Compound  Symmetry  System  measured  Theory  Remark  Result
CaCdCu4O6  Pmm2  +3% (100) biaxial strain, out-of-plane dimension fixed  -  PBEsol  -  near-Fermi-level density of states (DOS, window half-width ≈ 0.4 eV) 0.303 states/eV per atom; mean biaxial stress (tension positive) 4.143 GPa
ZrVS4  P2/m  -  -  r2SCAN+D3(BJ)  -  magnetic moment per atom 0.2 μB/atom
rhombohedral BaTiO3  -  uniaxial [1-100] strain of -2.4%, laterally clamped  unstrained BaTiO3 (perovskite, P4mm): band gap = 3.3 eV (approximate)  r2SCAN  -  calculated energy gap 2.5 eV
In2AlGaN3As  Pm  -  -  PBEsol  -  enthalpy of formation -0.2 eV atom⁻¹
Al2S2Se  Imm2  -  -  LDA  -  electron band mass 0.37 m₀
LuInOSe2  P4/nmm  -  -  PBEsol  -  G_Hill 32.02 GPa; modulus of elasticity (Hill average) 84.81 GPa; Poisson's ratio (Hill) 0.324; polycrystalline longitudinal elastic wave velocity vl 4.021 km s⁻¹; polycrystalline transverse sound velocity 2.050 km s⁻¹
Pd2ZnAl  P4/mmm  using the Pd2AuAl cell parameters  -  r2SCAN  -  ab-plane electron-phonon resistivity at 300 K 16.50 μΩ cm; c-axis ρe-ph at 300 K 9.676 μΩ cm; λep 0.611; electronic mean free path at T = 300 K 9.824 nm
MgIn2SnAs4  I-42m  +1% biaxial strain in the (001) plane  -  PBEsol  -  cell volume per atom 28 A^3/atom
Hg4Zn2S3Se3  P3m1  -  -  PBEsol  -  ρ_calc 7.046 g cm⁻³; average nearest-neighbor distance 2.489 Å; length of lattice vector a 4.104 Å; cell length c 20.46 Å; average distance from the Hg site to its 4 nearest neighbors 2.577 Å
HP1-SiS2  P21/c  +1.6% uniaxial strain along [010]  -  PET-OMat-S+D3(BJ) (machine-learned potential)  -  lowest zone-center optical phonon frequency (negative if imaginary) 83.68 cm-1
GaAl4N5  R3m  at 2 GPa  -  r2SCAN  -  Tr(κL)/3 at 300 K 145.1 W m⁻¹ K⁻¹; phonon thermal conductivity κph in the plane normal to c at 300 K 184.4 W m⁻¹ K⁻¹; average lattice thermal conductivity of the isotopically pure crystal at 300 K 150.8 W m⁻¹ K⁻¹
PbSe2  I4/mcm  -1.5% uniaxial strain along [100]  -  PET-OMAD-S (machine-learned potential)  without LO-TO splitting  highest optical phonon frequency at Γ 251 cm-1